1. EuGeLi₂S₄ in I-42m, no. 121, Co at the Li position (CoLi), substituted fraction x = 1/8: DFT-PBEsol total spin magnetic moment of the cell 28 μB, highest spin magnetic moment among all atomic sites 6.774 μB
2. CsCO3 in R-3c, neutral C vacancy, 40-atom cell: DFT (r2SCAN) (remark: doubtful) total spin magnetic moment of the cell 6 μB
3. AlN₄Sc₂Y in R-3m, no. 166, neutral Al vacancy (VAl), cell size N_atoms = 32: DFT-PBEsol (remark: doubtful: the moment doesn't fit the electron count, so bands are partly filled on this k-mesh) total spin magnetic moment of the cell 1.101 μB, highest spin magnetic moment among all atomic sites 0.154 μB
4. VWMoMn in F-43m, Ti substituting for V, 1 in 8: rSCAN (remark: doubtful: the moment doesn't fit the electron count, so bands are partly filled on this k-mesh) total spin magnetic moment of the cell 4.778 μB, highest spin magnetic moment among all atomic sites 2.540 μB
5. B₂BaBe₂F₂O₆Zn in P-3, no. 147, N at the O position (NO), x_N = 5.56%: r2SCAN+D3(BJ)-ATM total spin magnetic moment of the cell 1 μB, highest spin magnetic moment among all atomic sites 0.491 μB
6. GeO₄Sr₂ in P2₁/c, no. 14, B at the Ge position (BGe), substituted fraction x = 1/4: DFT-PBEsol total spin magnetic moment of the cell 1 μB, highest spin magnetic moment among all atomic sites 0.428 μB
7. CuNiO₂ in P6₃/mmc, no. 194, Mn at the Ni position (MnNi), substituted fraction x = 1/8: hybrid DFT (HSE06) total spin magnetic moment of the cell 11 μB, highest spin magnetic moment among all atomic sites 3.082 μB
8. alpha-Na₃S₄Sb, neutral H interstitial (Hᵢ), cell size N_atoms = 32: SCAN+rVV10 total spin magnetic moment of the cell 1 μB, highest spin magnetic moment among all atomic sites 0.183 μB
9. RaMnTeO6 in P312, neutral Ar interstitial, 27-atom cell: DFT (r2SCAN) total spin magnetic moment of the cell 9 μB, highest spin magnetic moment among all atomic sites 2.618 μB
10. AlAsCa₂Ge in P-1, no. 2, Pb at the As position (PbAs), substituted fraction x = 1/6: DFT (LDA) (remark: doubtful) total spin magnetic moment of the cell 0.286 μB, highest spin magnetic moment among all atomic sites 0.123 μB
11. ordered GaSe₀.₅S₀.₅ in R-3m, no. 166, Cl at the S position (ClS), substituted fraction x = 1/8: r2SCAN+rVV10 (remark: doubtful: the moment doesn't fit the electron count, so bands are partly filled on this k-mesh) total spin magnetic moment of the cell 0.778 μB, highest spin magnetic moment among all atomic sites 0.050 μB
12. CsY2F7 in Cmmm, O substituting for F (site 2 of 3), 1 in 21: r2SCAN+D3(BJ) total spin magnetic moment of the cell 1 μB, highest spin magnetic moment among all atomic sites 0.897 μB
13. gamma-Mg₂O₄Si, Be at the Si position (BeSi), substituted fraction x = 1/4: DFT-PBEsol total spin magnetic moment of the cell 2 μB, highest spin magnetic moment among all atomic sites 0.315 μB
14. MoS₃SeW in P-3m1, no. 164, Br at the S position (BrS) (site 2 of 3), substituted fraction x = 1/18: r2SCAN+D3(BJ) (remark: doubtful: the moment doesn't fit the electron count, so bands are partly filled on this k-mesh) total spin magnetic moment of the cell 0.625 μB, highest spin magnetic moment among all atomic sites 0.130 μB
15. AgCu2BiF8 in I422, Fe substituting for Cu, 1 in 4: DFT (r2SCAN) total spin magnetic moment of the cell 7 μB, highest spin magnetic moment among all atomic sites 3.693 μB
16. O₆RhScSr₃ in R-3c, no. 167, Mn at the Rh position (MnRh), substituted fraction x = 1/4: DFT (r2SCAN) total spin magnetic moment of the cell 4 μB, highest spin magnetic moment among all atomic sites 3.402 μB
17. B₂GeMnO₆ in R-3, no. 148, neutral Mn vacancy (VMn), cell size N_atoms = 40: DFT (r2SCAN) total spin magnetic moment of the cell 13 μB, highest spin magnetic moment among all atomic sites 3.926 μB
18. AlO₃Y in Pnma, no. 62, Ta at the Y position (TaY), substituted fraction x = 1/8: mBEEF total spin magnetic moment of the cell 1.999 μB, highest spin magnetic moment among all atomic sites 1.471 μB
19. perovskite GeO₃Zn in Pnma, no. 62, Ag at the Zn position (AgZn), substituted fraction x = 1/8: r2SCAN+rVV10 total spin magnetic moment of the cell 1 μB, highest spin magnetic moment among all atomic sites 0.455 μB
20. InNbO4 in Pnc2, Zn substituting for In, 1 in 4: WC total spin magnetic moment of the cell 0.996 μB, highest spin magnetic moment among all atomic sites 0.175 μB
21. AcN₄PZn₂ in I-42m, no. 121, neutral P vacancy (VP), cell size N_atoms = 32: r2SCAN+D4 total spin magnetic moment of the cell 5 μB, highest spin magnetic moment among all atomic sites 0.809 μB
22. ZnWO4 in P2/c, Br substituting for O (3-fold site), 1 in 16: DFT-PBEsol total spin magnetic moment of the cell 1 μB, highest spin magnetic moment among all atomic sites 0.245 μB
23. LaCu2InO4 in P-3m1, neutral Cu-on-La antisite, 32-atom cell: PBEsol+SOC total spin magnetic moment of the cell 1.99 μB, highest spin magnetic moment among all atomic sites 0.715 μB, magnitude of the largest atomic orbital magnetic moment 0.084 μB
24. AsRuSe in P2₁/c, no. 14, Cl at the Se position (ClSe), substituted fraction x = 1/12: DFT-PBEsol total spin magnetic moment of the cell 0.996 μB, highest spin magnetic moment among all atomic sites 0.289 μB